Calculated properties

When Tl₆PdO₃ (thallium palladium oxide) (P3̄1m) is calculated with HSE06 hybrid DFT, the theoretical density is 10.26 g/cm^3.

We ran r2SCAN+rVV10 on ScO(OH) (P6₃mc) and found that its theoretical density is 3.11 g/cm^3, its energy above the lowest-energy combination of other phases is 46 meV atom⁻¹ and its E_coh is 5.87 eV/atom. As measured, ScO(OH) (orthorhombic, Cmcm) has a density of 3020 kg/m³.

When TlAgTe (thallium silver telluride) (Pnma) is calculated with r2SCAN+rVV10, the theoretical density is 8.79 g/cm^3, the energy above the lowest-energy combination of other phases is -11 meV atom⁻¹ and the E_coh is 2.92 eV/atom.

When rhombohedral CsPbF₃ is calculated with r2SCAN+rVV10, the theoretical density is 6.14 g/cm^3, the energy above the lowest-energy combination of other phases is 8 meV atom⁻¹ and the E_coh is 4.05 eV/atom. When CsPbF3 (Pm-3m) is measured, the density is 6 g/cm³.